First-principles data

With PBEsol, we obtain for the (110) surface of TiMo8 (I4/mmm) (13.3 Å film) an E_vac − EF of 4.6 eV.

With HSE06, we obtain for a (110) film of MgIr4 (about 13 Å thick ({210} on the underlying cubic axes), with Cu for the outermost Ir) an E_vac − EF of 5.0 eV.

With r2SCAN, we obtain for an orthorhombic Ir2Ni5Ga(110) slab (Fmmm) (10.4 Å thick layer) an E_vac − EF of 5.2 eV.

Calculations on the (010) surface of Ni3Cu (C2/m) (4.9 Å film) with HISS (remark: doubtful) yield an E_vac − EF of 4.3 eV.

Calculations on the (001) surface of Ta5Nb6Pd (Immm) (20.6 Å film) with HSE06 yield an E_vac − EF of 4.6 eV.

Calculations on a (11-20) film of PdSnSe2 (about 8 Å thick (on the ordered crystal's own axes)) with HSE06 yield an E_vac − EF of 4.6 eV.

Calculations on an orthorhombic Rh5Al(010) slab (Cmmm) (11.4 Å thick layer) with PBEsol yield an E_vac − EF of 5.0 eV.

With PBEsol, we obtain for a thin (11-20)-oriented layer of BaZnGe (about 9 Å thick, with calcium in place of the outermost barium) an E_vac − EF of 3.8 eV.